Q: What does r²SCAN+rVV10 give for orthorhombic Sn3Ba9K2O4 in Cmmm?
A: The modulus of rigidity (G) is 24 GPa and the modulus of elasticity is 59 GPa.

Q: What does DFT (r2SCAN) give for Mn2BiTe in P-6m2?
A: The mass per unit volume is 7.55 g/cm3, the energy relative to competing phases is 99 meV/atom, the cohesive energy per atom is 2.98 eV/atom and the DOS at the Fermi level is 0.26 per eV per atom.